Computed values

We ran PBEsol on the (010) face of CoNiB₂ (Amm2, No. 38) (5.7 Å film) and found that its electronic density of states near the Fermi level (within about 0.2 eV) is 0.668 states/eV per atom.
We ran RPBE on ZrTiN (Pmn2₁, No. 31) and found that its electronic density of states near the Fermi level (within about 0.2 eV) is 0.506 states/eV per atom.
We ran PBE+D3(BJ) on TiSnS₂Se₂ (P2/m, No. 10) and found that its electronic density of states near the Fermi level (within about 0.2 eV) is 0.253 states/eV per atom.
When the (110) face of ordered Zr₀.₂₅Ti₀.₇₅N (P4/mmm, No. 123) (8.6 Å film) is calculated with PBEsol, the electronic density of states near the Fermi level (within about 0.2 eV) is 0.451 states/eV per atom.
When LaCuSb₂ (P4/nmm, No. 129) is calculated with PBE+D3, the electronic density of states near the Fermi level (within about 0.2 eV) is 0.298 states/eV per atom.
We ran PBEsol on the (100) face of LaCoSi (P4/nmm, No. 129) (8.0 Å film) and found that its electronic density of states near the Fermi level (within about 0.2 eV) is 0.570 states/eV per atom.
We ran PBE on a 2D form of 4H(b)-TaSe₂ (1 layer) and found that its electronic density of states near the Fermi level (within about 0.2 eV) is 0.608 states/eV per atom.
When TiAl (P4/nmm, No. 129) is calculated with vdW-DF-cx, the electronic density of states near the Fermi level (within about 0.2 eV) is 0.956 states/eV per atom and the average Fermi velocity is 2.494 10⁵ m/s.
When the (010) face of Ti₅VC₆ (C2/m, No. 12) (9.0 Å film) is calculated with PBEsol, the electronic density of states near the Fermi level (within about 0.2 eV) is 0.429 states/eV per atom.
We ran PBE on the (001) face of NiCdSb₄ (P2₁/c, No. 14) (6.6 Å film) (remark: doubtful) and found that its electronic density of states near the Fermi level (within about 0.2 eV) is 0.516 states/eV per atom.
We ran PBE on the (101̄0) face of C14 ZrAl₂ (P6₃/mmc, No. 194) (9.2 Å film) and found that its electronic density of states near the Fermi level (within about 0.2 eV) is 0.610 states/eV per atom.
We ran PBEsol on the (100) face of Ti₂W₃ (C2/m, No. 12) (6.4 Å film) and found that its electronic density of states near the Fermi level (within about 0.2 eV) is 1.244 states/eV per atom.